Computed values

Q: What does PET-MAD-S 1.6+D3(BJ) (machine-learned potential) give for ScBiSe$_2$Te (R3m)?
A: The E$_{form}$ is -1.03 eV per atom.

Task: estimate the DFT (r2SCAN) result for the Co-Cu compound CoCu (C2/m) (C2/m-type ordering) (remark: doubtful: it includes the strain energy of another functional's geometry).
Answer: E$_{form}$ 0.13 eV per atom

Q: What does PET-MAD-S 1.6 (machine-learned potential) give for MoSiC$_2$ (R3m)?
A: The E$_{form}$ is 0.19 eV per atom.

Task: estimate the DFT (PBE) result for barium aluminum titanium oxide (BaAl$_2$TiO$_6$) (R32) (remark: doubtful: it includes the strain energy of another functional's geometry).
Answer: E$_{form}$ -2.61 eV per atom

Task: estimate the rev-vdW-DF2 result for GeSnS2 (Pma2).
Answer: E$_{form}$ -0.45 eV per atom

Q: What does PET-OMat-S (machine-learned potential) give for TiNbSi4 (Amm2)?
A: The E$_{form}$ is -0.50 eV per atom.

Task: estimate the rSCAN result for ZrSiC$_2$ (P3m1) (remark: doubtful: it includes the strain energy of another functional's geometry).
Answer: E$_{form}$ -0.15 eV per atom

Q: What does r2SCAN+D3(BJ)-ATM give for sodium lanthanum zirconium oxide (NaLaZr$_2$O$_6$) (Imm2)?
A: The E$_{form}$ is -3.49 eV per atom.

Task: estimate the DFT (PBE) result for GeSi$_2$N$_4$ (Pm).
Answer: E$_{form}$ -0.68 eV per atom

Task: estimate the DFT (r2SCAN) result for PdTl2Si2 (P-3m1) (remark: doubtful: it includes the strain energy of another functional's geometry).
Answer: E$_{form}$ 0.19 eV per atom

Task: estimate the RPBE result for LaAu$_3$SiAl (P2/m).
Answer: E$_{form}$ -0.52 eV per atom

Task: estimate the DFT (PBEsol) result for the Mg-Lu-Sc compound Mg$_6$LuSc (P$\bar{6}$m2).
Answer: E$_{form}$ -0.02 eV per atom

Q: What does DFT (PBEsol) give for Sn2ZrHfO6 (P4/mmm) (remark: doubtful: it includes the strain energy of another functional's geometry)?
A: The E$_{form}$ is -2.47 eV per atom.

Q: What does TPSS give for tungsten molybdenum oxide (W$_2$MoO$_9$) (Cmmm) (remark: doubtful: it includes the strain energy of another functional's geometry)?
A: The E$_{form}$ is -1.97 eV per atom.

Task: estimate the MACE-MPA-0 (machine-learned potential) result for manganese iron nickel germanide (MnFe$_2$NiGe$_2$) (P3m1).
Answer: E$_{form}$ -0.15 eV per atom

Task: estimate the WC result for hafnium tungsten oxide (HfWO$_5$) (Pmm2).
Answer: E$_{form}$ -2.66 eV per atom

Q: What does DFT (LDA) give for titanium vanadium nitride (Ti$_4$VN$_5$) (R$\bar{3}$m) (remark: doubtful: it includes the strain energy of another functional's geometry)?
A: The E$_{form}$ is -2.26 eV per atom.

Q: What does SevenNet-0 (machine-learned potential) give for CuZn2O3 (P3m1) (P3m1 order with 33% unlike pairs)?
A: The E$_{form}$ is -1.11 eV per atom.

Task: estimate the DFT (PBEsol) result for LaScO3 (I4/mcm).
Answer: E$_{form}$ -3.59 eV per atom

Task: estimate the DFT (PBEsol) result for indium aluminum antimonide (InAlSb$_2$) (P3m1).
Answer: E$_{form}$ -0.09 eV per atom

Q: What does DFT (PBE) give for tin zinc oxide (SnZnO$_2$) (P$\bar{6}$m2)?
A: The E$_{form}$ is -0.88 eV per atom.

Q: What does DFT (LDA) give for a 2D slab of hafnium tin sulfide (HfSnS$_4$) (remark: doubtful: it includes the strain energy of another functional's geometry)?
A: The E$_{form}$ is -0.99 eV per atom.

Task: estimate the DFT (PBE) result for vanadium bismuth antimonide (V$_3$BiSb) (R$\bar{3}$m).
Answer: E$_{form}$ -0.01 eV per atom

Task: estimate the DFT (PBE) result for the Ta-Ru compound TaRu$_2$ (Fd$\bar{3}$m) (remark: doubtful: it includes the strain energy of another functional's geometry).
Answer: E$_{form}$ -0.04 eV per atom

Q: What does DFT (PBEsol) give for Cd$_2$MgTeO$_6$ (Fm$\bar{3}$m)?
A: The E$_{form}$ is -1.26 eV per atom.

Task: estimate the PET-MAD-S 1.6 (machine-learned potential) result for orthorhombic cupric selenide (remark: doubtful: it includes the strain energy of another functional's geometry).
Answer: E$_{form}$ -0.18 eV per atom
When it is measured, the formation enthalpy is -36.8 kJ/mol (β, 298 K).

Q: What does DFT (PBEsol) give for calcium titanium tin oxide (Ca$_2$TiSnO$_6$) (Amm2)?
A: The E$_{form}$ is -2.68 eV per atom.

Task: estimate the DFT (PBEsol) result for tungsten platinum silicide (W$_3$Pt$_2$Si$_4$) (C2/m).
Answer: E$_{form}$ -0.13 eV per atom

Q: What does DFT (PBE) give for Zr3SiO8 (Amm2) (remark: doubtful: it includes the strain energy of another functional's geometry)?
A: The E$_{form}$ is -3.14 eV per atom.

Q: What does SevenNet-l3i5+D3(BJ) (machine-learned potential) give for defect chalcopyrite zinc indium telluride?
A: The E$_{form}$ is -0.33 eV per atom.

Task: estimate the DFT (PBE) result for the Ru-Ni-Pd compound RuNiPd (Fmm2).
Answer: E$_{form}$ 0.30 eV per atom

Task: estimate the DFT (PBE) result for yttrium indium aluminum nitride (YInAlN$_3$) (P$\bar{3}$m1) (P$\bar{3}$m1-ordered, unlike-pair fraction 0%).
Answer: E$_{form}$ -0.68 eV per atom